Computed values

## hydroxylated m-HfO2(-111) with terminal and bridging OH coverages of 2.3 and 2.3 nm⁻², surface Hf atom (bonded to 6 O, and to N of the adsorbate; 1.8 Å below the adsorbate-free surface's top heavy atom) beside the adsorbed product of the step O-Sn(NMe2)3* + H2O → O-Sn(NMe2)2(OH)* + HNMe2 (earlier: Sn(NMe2)4 binds at O-H and loses NMe2 as HNMe2), adsorption density 0.76 nm⁻²
r²SCAN on r²SCAN+rVV10 geometries results
remark: the product may have lower forms
Bader charge on Hf in the ground state: 2.65 e
Bader charge on core-ionised Hf, counting the hole's positive charge: 2.76 e